DFT results

- ML NbOI₂ (NbOI₂ structure), at -2% strain along the halogen-bridged axis with the other axis held, in a form with the cell's two metals shifted opposite ways, on the polar form's lattice: PBEsol (remark: not checked against measurements) energy relative to the polar phase 0.37 meV per 8-atom cell